Computed values

* As at the Σ3 (112)[1-10] symmetric tilt grain boundary in bcc Mo, one solute atom per 0.73 nm²: r²SCAN (remark: only its sign was checked against measurements) solute-induced change in the work of separation per solute atom in the Rice-Wang model, lowest-energy site on either fracture surface (negative = embrittling) -2.46 eV, change in ideal work of separation per area, solute in its most stable free-surface site on either side -0.54 J m-2